Calculations on CuAu-ordered In0.5Ga0.5Sb (-2% uniaxial strain along [110]) with GGA-PBEsol yield a lowest optical phonon at the zone centre (negative if imaginary) of 40.85 cm⁻¹. With MACE-MPA-0 (machine-learned potential), we obtain for Cu3Zn2O5 (R-3m) a lowest optical phonon at the zone centre (negative if imaginary) of -159.9 cm⁻¹.